DFT results

pristine Nb(110), ordered monolayer of the thiol C8H18S (R-SH → RS* + ½ H2, R = octyl), molecular coverage 3.72 nm⁻², 2 per periodic cell
functional: optB88-vdW on rev-vdW-DF2 geometries
remark: this kind of calculation missed its lab check; such changes were mostly too negative; noisy by about 0.05 eV
change in work function on coating: -1.87 eV